Computed values

With rev-vdW-DF2, we obtain for a neutral H_i center in simple hexagonal graphite (carbon) (72-atom supercell) a total spin moment ms of the cell of 0.999 μB and a maximum atom-resolved spin moment of 0.350 μB.

With r²SCAN+rVV10, we obtain for V substituting for Sn in 2H-SnS2 (P-3m1) (1 in 9) (remark: doubtful) a total spin moment ms of the cell of 1 μB.

Calculations on a neutral V_B center in NaSrBO3 (sodium strontium orthoborate) (P21/c) (48-atom supercell) with PBEsol yield a total spin moment ms of the cell of 3 μB and a maximum atom-resolved spin moment of 0.917 μB.

Calculations on a Cu_Cd center in wurtzite cadmium selenide (P63mc) (sublattice concentration 1/18) with PBEsol (remark: doubtful) yield a total spin moment ms of the cell of 0.246 μB and a maximum atom-resolved spin moment of 0.073 μB.

Calculations on a W_Ti center (site 1 of 3) in Ti-Co compound Ti5Co3 (P4/mmm) (sublattice concentration 1/20) with BLYP (remark: doubtful) yield a total spin moment ms of the cell of 3.39 μB.

Calculations on a Nb_Hf center in MnHfF6 (manganese hafnium fluoride) (Fm-3m) (sublattice concentration 1/4) with PBEsol+SOC (remark: doubtful) yield a total spin moment ms of the cell of 19 μB, a maximum atom-resolved spin moment of 4.578 μB and a largest single-atom μ_orb (magnitude) of 0.409 μB.

With PBEsol, we obtain for a Si_P center in hexagonal bismuth phosphate (P3121) (sublattice concentration 1/6) (remark: doubtful: the moment doesn't fit the electron count, so bands are partly filled on this k-mesh) a total spin moment ms of the cell of 0.777 μB and a maximum atom-resolved spin moment of 0.070 μB.

With BEEF-vdW, we obtain for a neutral V_Cu center in Cr-Pt-Cu compound CrPt6Cu (Fm-3m) (32-atom supercell) (remark: doubtful) a total spin moment ms of the cell of 10.76 μB.